Calculated properties

r2SCAN+rVV10 run on polar Pca2₁ Hf0.5Zr0.5O2 with cation-site fractions of 6.25% La and 3.12% W, zero external stress, random alloy modelled by one Zr15Hf14La2WO64 SQS finished: Z*(La), mean = 4.35 e, Z*(Hf), mean = 5.27 e, Z*(Zr), mean = 5.35 e, Z*(W), mean = 6.61 e, Z*(O), mean = -2.65 e